At the GGA-PBEsol level, rhombohedral BaAg2Pb in R-3m shows an average DOS within approximately ±0.2 eV of the Fermi level of 0.325 states/eV per atom and a mean Fermi velocity ⟨vF⟩ of 6.639 10⁵ m/s.
According to GGA-PBE, Fe2CoCu in Cmmm has a ΔEf of 0.08 eV/atom.
At the SevenNet-0+D3(BJ) (machine-learned potential) level, InGa3O6 in Pc shows a ΔEf of -1.82 eV/atom.
At the r2SCAN meta-GGA level, monoclinic Na2FeF5 in C2/c shows a magnetic moment per atom of 0.00 Bohr magnetons per atom.
According to mBJ, 15R-ZnS in R3m (uniaxial strain ε = -2.4% along [11-20]) has a theoretical minimum direct band gap of 3.749 eV. In the lab, unstrained ZnS (sphalerite, F-43m) shows a band gap of 3.6 eV.
According to DFT-LDA, cubic MnFe in Pm-3m (uniaxial strain ε = -3% along [111]) has an average DOS within approximately ±0.2 eV of the Fermi level of 1.206 states/eV per atom, a mean Fermi velocity ⟨vF⟩ of 2.928 10⁵ m/s, a spin polarization P close to the Fermi level of 52.88 % and a largest local spin magnetic moment μ_spin of 1.582 Bohr magnetons.
According to GGA-PBE, SiSn in Imm2 (+2.4% biaxial strain in the (001) plane) has an E_strain of 9.084 meV/atom and a half-trace of the in-plane stress tensor (compression negative) of 2.096 GPa.
According to r2SCAN meta-GGA, monoclinic Y2SiGeO7 in Cm has an average electron effective mass of 0.49 m0.
According to MACE-MPA-0 (machine-learned potential), tetragonal Mn5Fe3 in I4/mmm (remark: without LO-TO splitting) has a highest optical phonon frequency at Γ of 155 cm-1.
According to GGA-PBEsol, tetragonal Ge2HfZrO6 in P4/mmm (at 10 GPa) has an average volume per atom of 12.8 Å3/atom.
At the DFT-LDA level, trigonal GeBi3SbS7 in P3m1 (remark: doubtful: it includes the strain energy of another functional's geometry) shows a ΔEf of -0.39 eV/atom.
According to GGA-PBEsol, rhombohedral CuTiO2 in R3m has an average DOS within approximately ±0.2 eV of the Fermi level of 0.475 states/eV per atom and a mean Fermi velocity ⟨vF⟩ of 3.193 10⁵ m/s.